Simulation summary

When Bi3In5 (No. 140) is calculated with RPBE (remark: −0.43 eV on another face), the RPBE adsorption energy difference (CO minus COOH) is -0.17 eV.

When Cu7Ni4Li (No. 2) is calculated with RPBE (remark: −0.57 eV and −0.69 eV on other faces), the RPBE adsorption energy difference (CO minus COOH) is -0.99 eV.